BEEF-vdW predicts that monoclinic Sr$_2$Li$_2$HfSe$_5$ (C2/m) ((001) biaxial strain, ε = -0.5%) (remark: doubtful: the cell may not be fully relaxed) has an E(ε) − E(0) of 0.547 meV atom⁻¹.